DFT results

| compound | system | method | density of states within about 0.4 eV of the Fermi level [states/eV per atom] |
|---|---|---|---|
| AlB2-type YB$_{2}$ | neutral vacant B site, 36-atom supercell at -1% (0001) epitaxial strain | r²SCAN | 0.321 |